Simulation summary

monoclinic zirconia, $\mathrm{Be_{Zr}}$ center, charge state -2
functional: r2SCAN
remark: such values missed their lab check, which had only other elements
initial-state Zr 3d binding-energy shift from the perfect crystal (mean over 2 atoms 3.9 Å from the defect's centre): -0.49 eV